Calculated properties

According to AM05, CoIrNi2Cu8 (I4/mmm, #139) (remark: doubtful: it includes the strain energy of another functional's geometry) has an excess enthalpy over a mechanical mixture of P4/mmm IrNiCu4 and P4/mmm CoNiCu4 of -14.50 meV/atom.